[DFT-PBE] orthorhombic W2MoVS8 (Pmm2, no. 25), rhenium atom occupying a tungsten lattice site (site 1 of 2), 1 in 4 (remark: doubtful: it includes the strain energy of another functional's geometry): substitution energy = 1.17 eV